Computed values

formula  space group  functional  remark  magnetic moment per atom [μB/atom]
ditantalum nitride (Ta2N)  P-3m1, No. 164  DFT-r2SCAN  -  0.00
LaZr3N5  P2/m  DFT-r2SCAN  -  0.00
Bi2CrGeO8  P21/m, No. 11  DFT-r2SCAN  -  0.00
Cs3RbSc12Hf8N24  P-3m1  DFT-r2SCAN  -  0.00
Ag23Hg(AsO4)7(SO4)  C2, No. 5  DFT-HSE06  -  0.00
YScMg14  Amm2, No. 38  DFT-r2SCAN  -  0.00
low-temperature Ni3Sn2  -  DFT-r2SCAN  -  0.00
KTlI4  I4mm, No. 107  r2SCAN+rVV10  -  0.00
Ba2La3AsSe2S2  I4/mmm  DFT-PBEsol  -  0.00
gallium arsenate (GaAsO4)  P2/c, No. 13  DFT-r2SCAN  -  0.00
Ti2CrTc3  Cmmm  DFT-r2SCAN  -  0.02
Pa2MnCo5B2  P4/mbm, No. 127  DFT-r2SCAN  -  0.71
NbFeBeAl  F-43m, No. 216  DFT-r2SCAN  -  0.00
Lu3ThV4O12  Pm, No. 6  DFT-r2SCAN  -  0.00
Y2Ni3Ga  R-3m, No. 166  DFT-r2SCAN  -  0.00
Ba7LaTa15TcO48  P3, No. 143  PBE0  the magnetic order is undecided  0.04
Fe2Ge2Si  P4/mmm, No. 123  DFT-r2SCAN  -  0.00
scandium(III) selenide (Sc2Se3)  Fddd, No. 70  DFT-r2SCAN  -  0.00
PbScInTeSe6  C2, No. 5  r2SCAN+rVV10  -  0.00
sodium tetrasilicate (Na2Si4O9)  P-1, No. 2  r2SCAN+rVV10  -  0.00
GdLuSiO5  P21/c, No. 14  DFT-r2SCAN  the magnetic order is undecided  0.00
Cs2Ca6Au2SnSb3  P4mm, No. 99  r2SCAN+rVV10  -  0.00
In15Sn16SbO56  R-3m, No. 166  DFT-r2SCAN  -  0.00
AlSi12C12NH  P-3m1, No. 164  r2SCAN+rVV10  -  0.00